We ran DFT-PBEsol on a zinc atom occupying a copper lattice site (site 2 of 2) in Cu3TaSe2Te2 (Cmm2, no. 35) (1 in 12) and found that its substitution energy is 0.8 eV.